Calculated properties

TiAu4 (space group I4/m), -1% biaxial strain in the (001) plane by HSE06 -> calculated bandgap energy 0.0 eV
Ni4Au2Ag3 (space group C2/m) by PET-OMat-S (machine-learned potential) (remark: without LO-TO splitting) -> highest-frequency Γ mode without LO–TO splitting 211 1/cm
AgAuGa$_2$Se$_4$ (silver gold gallium selenide) (space group Aem2) by HSE06 -> calculated bandgap energy 0.0 eV
Ni$_5$Ag$_3$In$_4$ intermetallic (space group P3m1), under uniaxial strain of +1.5% in the [11$\bar{2}$0] direction by MACE-MPA-0 (machine-learned potential) -> strain energy per atom -0.006 meV atom⁻¹, uniaxial normal stress (compression negative) 0.152 GPa